| compound | system | functional | remark | result |
|---|---|---|---|---|
| 2×1-reconstructed Si(001), otherwise Cl-terminated | reaction GaCl3(g) → GaCl2* + Cl* (dissociative adsorption) at the two atoms of one dimer (bare Si and bare Si), 2.36 nm² slab cell | r2SCAN+rVV10 | not checked against measurements | energy of adsorption before reaction, with negative values for bound states -1.10 eV; reaction energy relative to the separated reactants -2.44 eV |
| α-cristobalite SiO2(101) with 4.9 single silanols per nm² | etch step (*O)3Si(SH) + HCl(g) → (*O)3SiCl + H2S(g) (HCl replacing SH), 1.63 nm² cell | RPBE//r2SCAN+rVV10 | not checked against measurements | energy change on adsorption of the intact reactant (negative if bound) -0.17 eV; net energy change from isolated reactants to isolated products -0.35 eV; energy change on forming the adsorbed products from the separated reactants -0.49 eV; desorption energy E_des of the volatile product 0.14 eV |
| H-covered 4H-SiC(0001̄) with bilayer steps, apart from the reacting sites | reaction SiH4(g) → SiH3* + H* (dissociative adsorption; SiH3 goes to the C atom and H to the Si atom) at an atom of a step's edge and a top atom bonded to it (bare Si and bare C), 2.62 nm² slab cell | RPBE//r2SCAN+rVV10 | not checked against measurements | energy of adsorption before reaction, with negative values for bound states 0.18 eV; reaction energy relative to the separated reactants -2.31 eV |
| (2×1) phase of Cl-capped Si(001) | reaction BH3(g) + Cl* → BH2* + HCl(g) (exchange with a surface group; the two bonds swap partners) at a surface Ge atom next to Si, periodic cell with a 2.36 nm² cross section | r2SCAN+rVV10 | not checked against measurements | energy change on reactant adsorption (adsorbed minus separated) -0.32 eV; net energy change from isolated reactants to isolated products 0.38 eV; pre-desorption reaction energy E_rxn (vs. separated reactants) -0.07 eV; E_des of the gas-phase product 0.45 eV |